{"formula": "ZnO", "case": "missing Zn atom neighboring substitutional Li on the Zn site, -2 charge state, S = 1/2, symmetry close to C1", "xc": "PBEsol on HSE06 geometries", "sum of Li atomic spin populations [electrons]": 0.00, "sum of O atomic spin populations [electrons]": 0.91, "sum of Zn atomic spin populations [electrons]": 0.09}